DFT results

At the r²SCAN level, one C atom replacing Si in the vicinity of the SiO2/4H-SiC(1-100) interface (d = 1.3 Å from interface 1 into a-SiO2, local coordination 4 × O) (remark: one site in one model; one charge is only metastable; the same calculation in HSE06 missed its lab check) shows a +1/0 CTL referenced to the 4H-SiC VBM of -0.59 eV.